DFT results

Q: What does DFT (r2SCAN) give for BaSr3Au (Pm-3m)?
A: The abs. cross section per particle volume (small sphere in water, 400–700 nm) is 48 μm²/μm³ and the abs. cross section per particle volume (small sphere in water, 700–1350 nm) is 8.8 μm²/μm³.

Q: What does DFT (r2SCAN) give for Sr3Al4 (Cmcm)?
A: The abs. cross section per particle volume (small sphere in water, 400–700 nm) is 23 μm²/μm³ and the abs. cross section per particle volume (small sphere in water, 700–1350 nm) is 5.6 μm²/μm³.

Task: estimate the DFT (r2SCAN) result for CoAgZn2 (P4/mmm).
Answer: abs. cross section per particle volume (small sphere in water, 400–700 nm) 19 μm²/μm³ and abs. cross section per particle volume (small sphere in water, 700–1350 nm) 4.3 μm²/μm³

Task: estimate the DFT (r2SCAN) result for CuAgZn6 (P-6m2).
Answer: abs. cross section per particle volume (small sphere in water, 400–700 nm) 9.5 μm²/μm³ and abs. cross section per particle volume (small sphere in water, 700–1350 nm) 5.0 μm²/μm³

Q: What does DFT (r2SCAN) give for Mg6Pt5Cu (P2/m)?
A: The abs. cross section per particle volume (small sphere in water, 400–700 nm) is 19 μm²/μm³ and the abs. cross section per particle volume (small sphere in water, 700–1350 nm) is 4.2 μm²/μm³.

Q: What does DFT (r2SCAN) give for Ni3Sn4 (R-3m)?
A: The abs. cross section per particle volume (small sphere in water, 400–700 nm) is 13 μm²/μm³ and the abs. cross section per particle volume (small sphere in water, 700–1350 nm) is 5.4 μm²/μm³.

Task: estimate the DFT (r2SCAN) result for Ca2Pd3CuSi4 (P-4m2).
Answer: abs. cross section per particle volume (small sphere in water, 400–700 nm) 36 μm²/μm³ and abs. cross section per particle volume (small sphere in water, 700–1350 nm) 4.4 μm²/μm³

Q: What does DFT (r2SCAN) give for ordered Ba0.5Ca0.5 (Pmma)?
A: The abs. cross section per particle volume (small sphere in water, 400–700 nm) is 46 μm²/μm³ and the abs. cross section per particle volume (small sphere in water, 700–1350 nm) is 9.6 μm²/μm³.

Task: estimate the DFT (r2SCAN) result for ordered Ba0.5Sr0.5ZnSi (P-3m1).
Answer: abs. cross section per particle volume (small sphere in water, 400–700 nm) 15 μm²/μm³ and abs. cross section per particle volume (small sphere in water, 700–1350 nm) 4.0 μm²/μm³

Task: estimate the DFT (r2SCAN) result for TaNi2Ir (Amm2).
Answer: abs. cross section per particle volume (small sphere in water, 400–700 nm) 8.3 μm²/μm³ and abs. cross section per particle volume (small sphere in water, 700–1350 nm) 2.8 μm²/μm³

Task: estimate the DFT (r2SCAN) result for Sc3Mg2Pt3 (P63/mcm).
Answer: abs. cross section per particle volume (small sphere in water, 400–700 nm) 21 μm²/μm³ and abs. cross section per particle volume (small sphere in water, 700–1350 nm) 4.5 μm²/μm³

Q: What does DFT (r2SCAN) give for V3WMo8 (Immm)?
A: The abs. cross section per particle volume (small sphere in water, 400–700 nm) is 9.9 μm²/μm³ and the abs. cross section per particle volume (small sphere in water, 700–1350 nm) is 3.8 μm²/μm³.

Task: estimate the DFT (r2SCAN) result for BaPtIn2Ge (I4mm).
Answer: abs. cross section per particle volume (small sphere in water, 400–700 nm) 18 μm²/μm³ and abs. cross section per particle volume (small sphere in water, 700–1350 nm) 7.2 μm²/μm³

Q: What does DFT (r2SCAN) give for CaZnAl3 (I-4m2)?
A: The abs. cross section per particle volume (small sphere in water, 400–700 nm) is 8.7 μm²/μm³ and the abs. cross section per particle volume (small sphere in water, 700–1350 nm) is 5.0 μm²/μm³.

Q: What does DFT (r2SCAN) give for LaYRhCu (Amm2)?
A: The abs. cross section per particle volume (small sphere in water, 400–700 nm) is 16 μm²/μm³ and the abs. cross section per particle volume (small sphere in water, 700–1350 nm) is 6.3 μm²/μm³.

Q: What does DFT (r2SCAN) give for SrRh5Sb3 (Cmcm)?
A: The abs. cross section per particle volume (small sphere in water, 400–700 nm) is 19 μm²/μm³ and the abs. cross section per particle volume (small sphere in water, 700–1350 nm) is 4.8 μm²/μm³.